BaCaTi2O6 (I-42m) by r2SCAN (remark: doubtful) -> m_h* (harmonic average over directions) 1.298 m₀
PbSrHfSnO6 (Pmmm), at 6 GPa by vdW-DF-cx (remark: doubtful) -> m_h* (harmonic average over directions) 0.604 m₀
rock salt rubidium iodide (Fm-3m), at 1.5 GPa by PBEsol -> m_h* (harmonic average over directions) 0.895 m₀
rubidium lithium antimonide RbLi2Sb (Fm-3m) by r2SCAN -> m_h* (harmonic average over directions) 0.267 m₀
LaYNb2O8 (C2) by PBEsol -> m_h* (harmonic average over directions) 1.798 m₀
MgH2O2, ultrathin sheet by PBEsol -> m_h* (harmonic average over directions) 1.094 m₀
ordered Hf0.5Ti0.5O2 (Pmmn), at 4 GPa by optB88-vdW -> m_h* (harmonic average over directions) 1.123 m₀
2H-SiC (P63mc), -1.5% uniaxial strain along [0001] by r2SCAN -> m_h* (harmonic average over directions) 0.600 m₀, energy relative to the unstrained structure 4.257 meV per atom, tension-positive uniaxial stress -8.768 GPa; vs expt.: unstrained SiC (α, hexagonal, P63mc): hole mass 1 m_e
Zn3S2Se (P3m1), at 6 GPa by PW91 -> m_h* (harmonic average over directions) 0.331 m₀
SrTaSbO6 (F-43m) by PBEsol (remark: doubtful) -> m_h* (harmonic average over directions) 1.426 m₀
ordered Al1.5Ga0.5O3 (R-3), +2% biaxial strain in the (0001) plane, other dimensions held by PBEsol -> m_h* (harmonic average over directions) 1.753 m₀, energy relative to the unstrained structure 12.23 meV per atom, avg. in-plane stress (+ = tension) 11.11 GPa
spinel ZnIn2O4 (Fd-3m), +2% uniaxial strain along [111], other dimensions held by PBE (remark: doubtful) -> m_h* (harmonic average over directions) 1.611 m₀